{"compound": "Co2AlPb2", "space_group": "P-3m1", "system": "+2% biaxial strain in the (0001) plane", "method": "EAM (force field)", "strain energy [meV/atom]": 3.550, "mean biaxial stress (tension positive) [GPa]": 1.306}
{"compound": "NiCuAl", "space_group": "Cm, #8", "system": "+1.2% [001] uniaxial strain", "method": "MACE-MPA-0 (machine-learned potential)", "mean atomic volume [Å³ per atom]": 12.3}
{"compound": "GaInAl2N4", "space_group": "P2/m, #10", "method": "DFT-LDA", "mean atomic volume [Å³ per atom]": 9.6}
{"compound": "HfTiTa2Si8", "space_group": "Pm", "system": "-3.6% biaxial strain in the (001) plane", "method": "revPBE", "mean density of states in a window of roughly ±0.4 eV centred on EF [states/eV per atom]": 0.388}